First-principles data

Sr4Sb2N (space group I4/mmm), (100) surface, 12.6 Å film by HISS (remark: doubtful: it includes the strain energy of another functional's geometry) => surface energy 0.63 J m-2
RhPCl2 (space group P3m1), 2D form, thickness of 2 layers by r2SCAN+rVV10 (remark: doubtful) => electron affinity 6.00 eV